Compound, Case, Theory, Remark, Zero-point correction to the reaction energy (from the separated reactants to the separated products) [eV]
a-Si3N4 surface model with 4.3 NH2 sites and 4.3 NH sites per nm², "etch step (*N)3Si(NH2) + HF(g) + NH3(g) → (*N)2SiF(NH2) + *NH + NH3(g) (HF breaking the Si-N back bond, with NH3 as the proton's relay), surface Si with pre-reaction bonds to N of 1.73, 1.73, 1.79 and 1.79 Å, of which the 1.79 Å one breaks, lateral cell area 1.16 nm²", r²SCAN+rVV10, "its edge-sharing tetrahedra may be unusually reactive; one patch of a glass that a learned potential made; one site of one small amorphous model; other bonds change too; the product has a lower form; the surface is metastable, as it has a lower form", 0.12